With r²SCAN, we obtain for Cd2Ti3O8 in C2/m a depth of the self-trapped hole's level of 1.32 eV, a hole self-trapping energy of 0.43 eV and a depth of the level of a hole self-trapped on O of 1.32 eV.
Calculations on the (100) surface of rock-salt HfC in Fm-3m with r²SCAN yield an adsorption energy of whole H2O in r2SCAN of -0.71 eV.